Computed values

At the HSE06 level, monoclinic CsSb5S8 (space group Cm) shows a complexity factor of the holes in HSE06 of 4.2, a hole mass in HSE06, in the lightest direction of 0.75 mₑ, a hole mass in HSE06, in the heaviest direction of 8.63 mₑ, a least vertical distance from the holes' band to the next, near its edge, in HSE06 of 0.11 eV, an assured complexity factor of the holes in HSE06 of 2.2 and an assured density-of-states mass of the holes in HSE06 of 2.39 mₑ.

According to HSE06, chalcopyrite MgSnAs2 (space group I-42d) has a complexity factor of the holes in HSE06 of 0.9, a hole mass in HSE06, in the lightest direction of 0.41 mₑ, a hole mass in HSE06, in the heaviest direction of 0.58 mₑ, a least vertical distance from the holes' band to the next, near its edge, in HSE06 of 0.01 eV, an assured complexity factor of the holes in HSE06 of 0.9 and an assured density-of-states mass of the holes in HSE06 of 0.46 mₑ.

At the HSE06 level, monoclinic AgAlSeS (space group Cc) shows a complexity factor of the holes in HSE06 of 1.8, a hole mass in HSE06, in the lightest direction of 0.67 mₑ, a hole mass in HSE06, in the heaviest direction of 2.25 mₑ, a least vertical distance from the holes' band to the next, near its edge, in HSE06 of 0.26 eV, an assured complexity factor of the holes in HSE06 of 1.4 and an assured density-of-states mass of the holes in HSE06 of 1.26 mₑ.

At the HSE06 level, monoclinic CsIn5S8 (space group C2/m) shows a complexity factor of the holes in HSE06 of 4.0, a hole mass in HSE06, in the lightest direction of 0.82 mₑ, a hole mass in HSE06, in the heaviest direction of 2.88 mₑ, a least vertical distance from the holes' band to the next, near its edge, in HSE06 of 0.06 eV, an assured complexity factor of the holes in HSE06 of 3.1 and an assured density-of-states mass of the holes in HSE06 of 2.77 mₑ.

At the HSE06 level, tetragonal BeCdSi2P4 (space group I-4) shows a complexity factor of the holes in HSE06 of 1.5, a hole mass in HSE06, in the lightest direction of 0.53 mₑ, a hole mass in HSE06, in the heaviest direction of 0.53 mₑ, a least vertical distance from the holes' band to the next, near its edge, in HSE06 of 0.05 eV, an assured complexity factor of the holes in HSE06 of 1.5 and an assured density-of-states mass of the holes in HSE06 of 0.69 mₑ.

According to HSE06, tetragonal AgZn2InS4 (space group I-4) has a complexity factor of the holes in HSE06 of 2.8, a hole mass in HSE06, in the lightest direction of 0.85 mₑ, a hole mass in HSE06, in the heaviest direction of 0.94 mₑ, a least vertical distance from the holes' band to the next, near its edge, in HSE06 of 0.01 eV, an assured complexity factor of the holes in HSE06 of 2.8 and an assured density-of-states mass of the holes in HSE06 of 1.76 mₑ.

According to HSE06, orthorhombic SrZn2O3 (space group Cmc2_1) has a complexity factor of the holes in HSE06 of 1.5, a hole mass in HSE06, in the lightest direction of 0.99 mₑ, a hole mass in HSE06, in the heaviest direction of 8.48 mₑ, a least vertical distance from the holes' band to the next, near its edge, in HSE06 of 0.05 eV, an assured complexity factor of the holes in HSE06 of 1.5 and an assured density-of-states mass of the holes in HSE06 of 2.36 mₑ.

According to HSE06, CoAsS (space group P213) has a complexity factor of the holes in HSE06 of 6.9, a hole mass in HSE06, in the lightest direction of 0.39 mₑ, a hole mass in HSE06, in the heaviest direction of 0.39 mₑ, a least vertical distance from the holes' band to the next, near its edge, in HSE06 of 0.42 eV, an assured complexity factor of the holes in HSE06 of 6.9 and an assured density-of-states mass of the holes in HSE06 of 1.39 mₑ.

At the HSE06 level, chalcopyrite BeSnAs2 (space group I-42d) shows a complexity factor of the holes in HSE06 of 0.8, a hole mass in HSE06, in the lightest direction of 0.30 mₑ, a hole mass in HSE06, in the heaviest direction of 0.40 mₑ, a least vertical distance from the holes' band to the next, near its edge, in HSE06 of 0.08 eV, an assured complexity factor of the holes in HSE06 of 0.8 and an assured density-of-states mass of the holes in HSE06 of 0.29 mₑ.

At the HSE06 level, trigonal Tl2SnAs2S6 (space group P-3) shows a complexity factor of the holes in HSE06 of 5.5, a hole mass in HSE06, in the lightest direction of 0.57 mₑ, a hole mass in HSE06, in the heaviest direction of 1.40 mₑ, a least vertical distance from the holes' band to the next, near its edge, in HSE06 of 0.00 eV, an assured complexity factor of the holes in HSE06 of 4.8 and an assured density-of-states mass of the holes in HSE06 of 2.39 mₑ.

At the HSE06 level, Zn5Te4S (space group P3m1) shows a complexity factor of the holes in HSE06 of 1.3, a hole mass in HSE06, in the lightest direction of 0.23 mₑ, a least vertical distance from the holes' band to the next, near its edge, in HSE06 of 0.09 eV, an assured complexity factor of the holes in HSE06 of 1.3 and an assured density-of-states mass of the holes in HSE06 of 0.41 mₑ.

At the HSE06 level, monoclinic beryllium diphosphide (space group C2/c) shows a complexity factor of the holes in HSE06 of 2.0, a hole mass in HSE06, in the lightest direction of 0.41 mₑ, a hole mass in HSE06, in the heaviest direction of 0.46 mₑ, a least vertical distance from the holes' band to the next, near its edge, in HSE06 of 0.03 eV, an assured complexity factor of the holes in HSE06 of 2.0 and an assured density-of-states mass of the holes in HSE06 of 0.66 mₑ.